Simulation summary

PET-OMAD-S (machine-learned potential) run on Cu3AsS4 in I-42m finished: Hill-averaged shear modulus G_H = 28.78 GPa, aggregate Young's modulus Y (VRH) = 77.32 GPa, elastic stiffness c11 = 105.6 GPa, elastic stiffness c12 = 71.36 GPa, elastic stiffness c13 = 70.86 GPa, elastic stiffness c33 = 103.5 GPa; vs experimental value: Cu3AsS4 (phase not stated): shear modulus = 47.5 GPa (298 K, ultrasound), Young's modulus = 132 GPa (298 K)
PET-OMat-S (machine-learned potential) run on HfTeH2 in I4mm, no. 107 finished: cell volume per atom = 15.0 Å^3/atom
DFT-HSE06 run on SrCe3Hg4 in Im-3m finished: average DOS within approximately ±0.4 eV of the Fermi level = 0.741 states/eV per atom, spin polarisation near the Fermi level = 17.10 %, highest spin magnetic moment among all atomic sites = 1.067 μ_B
SevenNet-l3i5 (machine-learned potential) run on WTiSi3C5 in P3m1, no. 156 finished: cell volume per atom = 11.5 Å^3/atom